[DFT-r2SCAN] ordered ZrSb₀.₅P₀.₅ (space group No. 194): formation energy from the elements = -1.29 eV atom⁻¹